DFT results

the reaction Ru(EtCp)(dmpd)* + O* → Ru(cyclo[C(CHCH3)CHCHCHCH])(dmpd)* + OH* on Ru(10-11), dmpd: 2,4-dimethylpentadienyl; harmonic transition-state theory on optB88-vdW//rev-vdW-DF2 (remark: the same calculation in rev-vdW-DF2 missed its lab check on barriers); common logarithm of the rate constant of the forward reaction in s⁻¹ per site, at 200 °C and unit coverages -1.9; common logarithm of the rate constant of the forward reaction in s⁻¹ per site, at 300 °C and unit coverages 0.8; common logarithm of the rate constant of the forward reaction in s⁻¹ per site, at 400 °C and unit coverages 2.7
reaction Mo(PhMe)* → Mo* + PhMe* on Mo(110); harmonic transition-state theory on RPBE//rev-vdW-DF2; log10 of the forward rate constant in s⁻¹ at 200 °C 9.7; log10 of the forward rate constant in s⁻¹ at 300 °C 10.3; log10 of the forward rate constant in s⁻¹ at 400 °C 10.7; log10 of the reverse rate coefficient in s⁻¹ per surface site at 300 °C, for unit coverages of the reacting species 8.1